Calculated properties

Nb29N49 in Cm | DFT-PBEsol | net moment: 0.0 μB per atom